DFT results

When a sheet of Ge3SSb6Se2Te9 is calculated with LDA (remark: doubtful: it includes the strain energy of another functional's geometry), the mixing energy relative to isostructural GeSb2SeTe3 and GeSb2STe3 sheets is 2.611 meV atom⁻¹.